DFT results

* Mg2NiAg in P4/mmm: r2SCAN meta-GGA optical dielectric constant (real part, 633 nm) -3.7, absorptive part ε2 of the complex permittivity for 633 nm light 21
* orthorhombic Al3RhYLa2Si2 in No. 38: r2SCAN meta-GGA optical dielectric constant (real part, 633 nm) 7.5, absorptive part ε2 of the complex permittivity for 633 nm light 26